Calculated properties

At the PW6B95-D3(BJ)//ωB97X-D3(BJ) level, the product complex of the gas-phase ligand exchange Rh(hfac)(CO)2 + Al(CH3)2Cl → RhCl(CO)2 + Al(hfac)(CH3)2 (singlet; hfac: hexafluoroacetylacetonate) (remark: not checked against measurements) shows an enthalpy minus the summed enthalpies of the isolated reactants, all at 298 K of -138.0 kJ/mol. At the ωB97M-V//ωB97X-D3(BJ) level, the reactant complex of the gas-phase abstraction Ti(CH3CH(CH3)O)4 + CH3 → Ti(CH3CH(CH3)O)3(CH3C(CH3)O) + CH4 (doublet spin state) (remark: not checked against measurements) shows an enthalpy minus the summed enthalpies of the isolated reactants, all at 298 K of -6.1 kJ/mol.